Simulation summary

[rev-vdW-DF2] orthorhombic SnSi2O6 [C222]: me* = 0.59 mₑ
[BLYP] PbGe3O8 [C2/m], -1.6% uniaxial strain along [010]: me* = 0.16 mₑ